Task: estimate the r2SCAN meta-GGA result for interstitial O in non-crystalline In-Zn oxide of metal ratio In:Zn = 2:1 (at a site where it rests at charge 0 as a peroxide ion, with O bonded to Zn at 1.96 Å, In at 2.20 Å, In at 2.56 Å, and O bonded to Zn at 2.03 Å, In at 2.23 Å) (remark: a learned potential made the glass; not checked against measurements, and a related check on crystals missed; a single hole may be bound too weakly; one site in one model).
Answer: effective correlation energy U -0.08 eV

Q: What does HSE06 hybrid DFT give for a vacancy of O next to interstitial H in ZrSiO4 (space group I41/amd) (in its lowest form at each charge) (remark: not checked against measurements)?
A: The transition level above valence band (-1/-2) is 5.59 eV, the pressure coefficient of the transition level's height above the valence band (-1/-2) is 25 meV/GPa and the pressure coefficient of the transition level's depth below the conduction band (-1/-2) is 2 meV/GPa.

Task: estimate the DFT (PBEsol) result for P21/c ZrO2 with 12.5% of the cations replaced by Ce (stress-free, Zr28Ce4O64 SQS supercell, one configuration) (remark: not checked against measurements).
Answer: mean optical permittivity 5.56

Q: What does a collision-limit estimate on PBE0-D3(BJ) with Lindemann falloff give for the gas-phase reaction CF3CHCHC(CF3)O → CF2CHCHC(CF3)O + F (remark: not checked against measurements)?
A: The log10 of an upper bound on the rate constant in s⁻¹ (300 °C, in 100 Pa of N2) is -19.8.

Task: estimate the rev-vdW-DF2 result for adsorbed Sn cluster of size n = 3 on Si(111) whose top Si atoms each carry one H (without surface reaction) (remark: the same calculation in r2SCAN+rVV10 missed its lab check; rests on an intact structure that is metastable against reacting with the surface).
Answer: energy of the heaped or upright form less the flat-lying form -0.39 eV

Task: estimate the r2SCAN+rVV10//rev-vdW-DF2 result for cyclo[C(CHCH3)CHCHCHCH]* to cyclo[C(CHCH2)CHCHCHCH]* + H* over Ru/Si-terminated CsCl-type RuSi(110) (remark: the same calculation in rev-vdW-DF2 missed its lab check).
Answer: activation barrier from the adsorbed reactant 0.86 eV and energy of the transition state relative to the gas-phase reactant -0.99 eV

Q: What does CCSD(T)//PBE0-D3(BJ) give for the gas-phase reaction SiH4 + NH3 → SiH3(NH2) + H2 (remark: not checked against measurements; the barrier from the reactants' complex may be much higher)?
A: The activation enthalpy at 298 K (one step, from separated reactants) is 181.3 kJ/mol.

Q: What does scalar-relativistic r2SCAN give for the ruthenium–antimony neutral-atom pair in isolation (lowest electronic state found, interaction energy divided by the bare nuclear Coulomb repulsion) (remark: not checked against measurements)?
A: The screening function (1.4 Å apart) is 0.00195, the screening function (1.5 Å apart) is 0.00131, the screening function (1.6 Å apart) is 0.000855, the screening function (1.8 Å apart) is 0.000278, the screening function (2 Å apart) is -6.3e-06 and the screening function (2.2 Å apart) is -0.000125.

Q: What does r2SCAN meta-GGA give for layered hexagonal Al0.75Sc0.25N doped with 8.33 cat% B, held flat (epitaxial constraint: wurtzite-phase (0001), biaxial strain +3%, single quasirandom configuration, Al32Sc12B4N48) (remark: the same calculation in HSE06 missed its lab check)?
A: The calculated band gap (counting any defect levels) is 2.01 eV.

Task: estimate the HSE06+rVV10 on r2SCAN+rVV10 geometries result for single vanadium adatom on suspended monolayer MoTe2 (1H polytype) without defects (as-landed position, N_sheet = 63 with PBC).
Answer: highest filled level relative to the vacuum (on the atom's side) -4.15 eV and lowest empty level relative to the vacuum (on the atom's side) -3.51 eV

Task: estimate the PBEsol + defect scattering theory result for an Al vacancy in Al6Re (space group Cmcm, no. 63) (Al site, Wyckoff position 8g) (remark: not checked against measurements; only the initial slope, as a whole at.% may add far less; may not be converged with the cell's size).
Answer: residual resistivity in the dilute limit (averaged over directions) 42.7 μΩ cm per at.%

Task: estimate the HISS result for an O vacancy with added H near the interface of amorphous HfO2 on amorphous InGaZnO4 (1.1 Å into the amorphous HfO2 from interface 1) (remark: one site in one model; a metastable level in HSE06; the passivant doesn't stay bonded at the defect; includes a wider rearrangement of the stack; its depth differs with its charge; the same calculation in HSE06 missed its lab check).
Answer: transition level above valence band of amorphous InGaZnO4 (+2/+1) 1.93 eV